Compound, Symmetry, Theory, Formation enthalpy [eV/atom]
Rb₂PoCl₆, Fm3̄m, DFT (r2SCAN), -1.57
Cu2ZnSiSSe3, Cm, DFT (r2SCAN), -0.53
CaLa₃Cd₄Si₄, C2/m, DFT (r2SCAN), -0.51
SrZnP, C2/m, DFT (LDA), -0.82
Sr₃Ag₂Cd₂P₄, P3̄m1, AM05, -0.73
MoRu₃Si₂, P4/mmm, DFT (LDA), -0.48
Y₂CuAl₃, P3m1, rev-vdW-DF2, -0.49
Hf2ZrRuN4, P-6m2, DFT-PBEsol, -1.07